With HSE, we obtain for NiMoF6 (R-3) a maximum absolute local magnetic moment on Ni (atomic-sphere integration) of 1.76 Bohr magnetons and a maximum absolute local magnetic moment on Mo (atomic-sphere integration) of 1.11 Bohr magnetons.

Calculations on CrCaO2I (C2/m, monoclinic) with HSE yield a maximum absolute local magnetic moment on Cr (atomic-sphere integration) of 2.34 Bohr magnetons.

Calculations on WTiBiO6 (C2, monoclinic) with HSE yield a maximum absolute local magnetic moment on W (atomic-sphere integration) of 0.41 Bohr magnetons.

Calculations on Ni2Rb2PoO6 (C2/m, monoclinic) with HSE yield a maximum absolute local magnetic moment on Ni (atomic-sphere integration) of 1.72 Bohr magnetons.

With HSE, we obtain for Ni7CaO12 (Im-3, cubic) a maximum absolute local magnetic moment on Ni (atomic-sphere integration) of 1.00 Bohr magnetons and a maximum absolute local magnetic moment on O (atomic-sphere integration) of 0.11 Bohr magnetons.

Calculations on W2Fe2Ca3O12 (Pm, monoclinic) with HSE yield a maximum absolute local magnetic moment on Fe (atomic-sphere integration) of 4.05 Bohr magnetons and a maximum absolute local magnetic moment on O (atomic-sphere integration) of 0.11 Bohr magnetons.

Calculations on NiFr2I5 (I4mm, tetragonal) with HSE yield a maximum absolute local magnetic moment on Ni (atomic-sphere integration) of 1.30 Bohr magnetons.

With HSE, we obtain for CaNi2F6 (P-31m) a maximum absolute local magnetic moment on Ni (atomic-sphere integration) of 1.76 Bohr magnetons.

With HSE, we obtain for BaSrCrAmO6 (C2/c) a maximum absolute local magnetic moment on Am (atomic-sphere integration) of 4.03 Bohr magnetons and a maximum absolute local magnetic moment on Cr (atomic-sphere integration) of 2.42 Bohr magnetons.

With HSE, we obtain for NaFePO4 (Pnma) a maximum absolute local magnetic moment on Fe (atomic-sphere integration) of 3.48 Bohr magnetons.

Calculations on V6O7F5 (P1, triclinic) with HSE yield a maximum absolute local magnetic moment on V (atomic-sphere integration) of 1.55 Bohr magnetons.

With HSE, we obtain for PaFeGe2O8 (I-4m2, tetragonal) a maximum absolute local magnetic moment on Fe (atomic-sphere integration) of 4.17 Bohr magnetons.

With HSE, we obtain for Ba2FeInO6 (P4/mmm) a maximum absolute local magnetic moment on Fe (atomic-sphere integration) of 3.24 Bohr magnetons and a maximum absolute local magnetic moment on O (atomic-sphere integration) of 0.18 Bohr magnetons.

With HSE, we obtain for RuLi2O3 (C2/m, monoclinic) a maximum absolute local magnetic moment on Ru (atomic-sphere integration) of 0.64 Bohr magnetons.

With HSE, we obtain for Ba2HTeO6 (P1, triclinic) a maximum absolute local magnetic moment on O (atomic-sphere integration) of 0.48 Bohr magnetons.

With HSE, we obtain for ScCeCl5 (P21/m, monoclinic) a maximum absolute local magnetic moment on Ce (atomic-sphere integration) of 1.10 Bohr magnetons and a maximum absolute local magnetic moment on Sc (atomic-sphere integration) of 0.39 Bohr magnetons.